First-principles data

When tetragonal strontium selenate (SrSeO4) (space group No. 141) is calculated with r²SCAN, the elastic constant (C11) is 123 GPa, the elastic constant (C12) is 14.4 GPa, the elastic constant (C13) is 40.8 GPa, the elastic constant (C33) is 171 GPa, the elastic constant (C44) is 26.9 GPa and the elastic constant (C66) is 2.3 GPa.
We ran r²SCAN+rVV10 on orthorhombic ordered RbNa0.5Li0.5S (space group No. 72) and found that its mean Bader charge (Rb) is 0.76 e, its mean Bader charge (Na) is 0.82 e, its mean Bader charge (Li) is 0.88 e and its mean Bader charge (S) is -1.61 e.
When trigonal strontium zinc niobate (Sr3ZnNb2O9) (space group No. 164) is calculated with r²SCAN, the electrons per atom (filled shells, Zn 3d) is 9.9, the band centre from the valence band top (filled shells, Zn 3d) is -3.73 eV, the electrons per atom (filled shells, Nb 4d) is 2.6, the band centre from the valence band top (filled shells, Nb 4d) is -3.73 eV, the electrons per atom (filled shells, O 2p) is 5.1 and the band centre from the valence band top (filled shells, O 2p) is -2.20 eV.
When monoclinic BaMn(PO4)2 (space group No. 12) is calculated with r²SCAN+U, the energy above hull is 0.0 meV/atom and the density is 4.05 g/cm³.
We ran r²SCAN on tetragonal FeCo2InC (space group No. 123) and found that its mean Bader charge (Fe) is 0.50 e, its mean Bader charge (Co) is 0.20 e, its mean Bader charge (In) is 0.40 e and its mean Bader charge (C) is -1.29 e.
When monoclinic lead(II) pyrovanadate (Pb2V2O7) (space group No. 14) is calculated with r²SCAN, the elastic constant (C11) is 89.0 GPa, the elastic constant (C12) is 14.2 GPa, the elastic constant (C13) is 29.4 GPa, the elastic constant (C22) is 83.6 GPa, the elastic constant (C23) is 33.9 GPa and the elastic constant (C33) is 114 GPa.
We ran r²SCAN on SrLa2MgRh (space group P4/mmm) and found that its quadrupole coupling size (La) is 27.8 MHz, its highest NQR line (La) is 5.79 MHz, its field gradient Vzz (Mg) is -3.30 ×10²¹ V/m², its field gradient's asymmetry (Mg) is 0.00, its quadrupole coupling size (Mg) is 15.9 MHz and its highest NQR line (Mg) is 4.77 MHz.
We ran r²SCAN+rVV10 shifted to the HSE06 gap on tetragonal KCaInCl4 (space group No. 107) and found that its refractive index at 589 nm (across c) is 1.79 and its refractive index at 589 nm (along c) is 1.82.